Calculated properties

formula	symmetry	system	experimental value	method	result
coesite (SiO2)	C2/c	-	refractive index 1.599 (coesite, monoclinic, at 589 nm)	DFT-HSE06	onset of strong absorption (10 per μm) 9.377 eV; reflectance at 589 nm 4.621 %; refractive index at 589 nm 1.548; extinction coefficient at 589 nm 0.000; refractive index at 193 nm 1.647; extinction coefficient at 193 nm 0.000
Mg2PbZnTe4	Pm	+1.5% uniaxial strain along [100]	-	TPSSh	onset of strong absorption (10 per μm) 2.470 eV; reflectance at 589 nm 28.23 %; refractive index at 589 nm 3.267; extinction coefficient at 589 nm 0.046; refractive index at 193 nm 1.661; extinction coefficient at 193 nm 2.140
cubic perovskite KNbO3	-	under uniaxial strain of +2% in the [001] direction	unstrained KNbO3 (Amm2): refractive index 2.3	AK13	onset of strong absorption (10 per μm) 2.691 eV; reflectance at 589 nm 20.60 %; refractive index at 589 nm 2.662; extinction coefficient at 589 nm 0.000; refractive index at 193 nm 1.584; extinction coefficient at 193 nm 0.771
SrCaMo2O8	I-4	-	-	BEEF-vdW	onset of strong absorption (10 per μm) 3.978 eV; reflectance at 589 nm 14.72 %; refractive index at 589 nm 2.245; extinction coefficient at 589 nm 0.000; refractive index at 193 nm 2.203; extinction coefficient at 193 nm 0.704
Mg2InSbO6	R3	under uniaxial strain of -1% in the [0001] direction	-	DFT-r2SCAN	onset of strong absorption (10 per μm) 4.173 eV; reflectance at 589 nm 10.30 %; refractive index at 589 nm 1.945; extinction coefficient at 589 nm 0.000; refractive index at 193 nm 2.088; extinction coefficient at 193 nm 0.472
WTeO6	R-3	-	-	SCAN	onset of strong absorption (10 per μm) 3.181 eV; reflectance at 589 nm 19.45 %; refractive index at 589 nm 2.578; extinction coefficient at 589 nm 0.000; refractive index at 193 nm 1.257; extinction coefficient at 193 nm 1.228
K2HfHF5	Amm2	-	-	MS1	onset of strong absorption (10 per μm) 5.876 eV; reflectance at 589 nm 5.474 %; refractive index at 589 nm 1.611; extinction coefficient at 589 nm 0.000; refractive index at 193 nm 1.617; extinction coefficient at 193 nm 0.825
O	P42/mnm	P = 2 GPa	O2 (solid) at ambient pressure: refractive index 1.25 (4 K)	HSE06+D3	onset of strong absorption (10 per μm) 8.054 eV; reflectance at 589 nm 2.609 %; refractive index at 589 nm 1.385; extinction coefficient at 589 nm 0.000; refractive index at 193 nm 1.518; extinction coefficient at 193 nm 0.000
K2Au2TiTe4	C222	-	-	DFT-HSE06	onset of strong absorption (10 per μm) 1.877 eV; reflectance at 589 nm 36.11 %; refractive index at 589 nm 3.714; extinction coefficient at 589 nm 1.016; refractive index at 193 nm 2.000; extinction coefficient at 193 nm 1.422
B3N2P	Fmm2	P = 2 GPa	-	PBE0	onset of strong absorption (10 per μm) 3.932 eV; reflectance at 589 nm 17.87 %; refractive index at 589 nm 2.465; extinction coefficient at 589 nm 0.000; refractive index at 193 nm 1.834; extinction coefficient at 193 nm 0.831
α-PbO2-type SnO2	Pbcn	+2.4% strain along the [001] axis, no transverse cell relaxation	unstrained SnO2 (rutile, P42/mnm): refractive index 1.9968 (tetragonal)	HSEsol	onset of strong absorption (10 per μm) 4.672 eV; reflectance at 589 nm 10.95 %; refractive index at 589 nm 1.989; extinction coefficient at 589 nm 0.000; refractive index at 193 nm 2.203; extinction coefficient at 193 nm 0.410
Pd2PtZn2O8	C2/m	-	-	DFT-PBEsol	onset of strong absorption (10 per μm) 1.691 eV; reflectance at 589 nm 32.01 %; refractive index at 589 nm 3.267; extinction coefficient at 589 nm 1.007; refractive index at 193 nm 1.181